sapphire (alumina), Zr substitutional on Al adjacent to a Hf substitutional on Al, charge -1, spin 1/2, about C1 symmetry, nucleus: Al with 6 O at 1.82 to 1.99 Å, 3.23 Å from the atom with the most spin / r2SCAN on HSE06 geometries (remark: the isotropic part lacks core polarization) / ²⁷Al isotropic hyperfine coupling constant 18.9 MHz / ²⁷Al dipolar hyperfine coupling b (A∥ = a_iso + 2b) 0.39 MHz